First-principles data

Task: estimate the r²SCAN+rVV10//rev-vdW-DF2 result for N2H4* → 2 NH2* on acac-precovered Rh(211) (1.7 acac/nm²) (1.78 nm² cell, acac: acetylacetonate) (remark: the same calculation in rev-vdW-DF2 missed its lab check on clean surfaces' barriers; any barrier to entering the layer is left out; the slab's lower magnetic state isn't used).
Answer: transition-state energy referenced to the vapour-phase reactant -1.47 eV

Task: estimate the r²SCAN+rVV10//rev-vdW-DF2 result for the dissociation of adsorbed SiCl4 into adsorbed SiCl3 and Cl on CO-precovered Co/Si-terminated CoSi(100) (3.4 CO/nm²) (in-plane cell area 1.17 nm²) (remark: the same calculation in rev-vdW-DF2 missed its lab check on clean surfaces' barriers; any barrier to entering the layer is left out; DFT didn't follow the whole path; the slab's lower magnetic state isn't used).
Answer: transition-state energy referenced to the vapour-phase reactant -0.39 eV

Q: What does RPBE//rev-vdW-DF2 give for the loss of one I atom from adsorbed CH3CH2I to the Mo(110) surface, leaving C2H5* and I*, at an iodine precoverage of 5.3 atoms per nm² (in-plane cell area 1.12 nm²) (remark: any barrier to entering the layer is left out)?
A: The transition-state energy referenced to the vapour-phase reactant is 1.30 eV.

Q: What does optB88-vdW//rev-vdW-DF2 give for cleavage of SiH4* into SiH3* + H* on a tetragonal MoSi2(112) slab terminated by Si and pre-covered by 4.0 PF3 per nm² (in-plane cell area 1.24 nm²) (remark: the same calculation in rev-vdW-DF2 missed its lab check on clean surfaces' barriers; the layer has a lower arrangement that the search missed; the surface itself rearranges; counts from the reactant's rearranged layer; the top may be too high, as its layer is in a higher form than the reactant's; the search may have missed a lower arrangement of the layer)?
A: The transition-state energy referenced to the vapour-phase reactant is 0.56 eV and the change in transition-state energy from the clean surface, with both energies relative to the gas is 0.29 eV.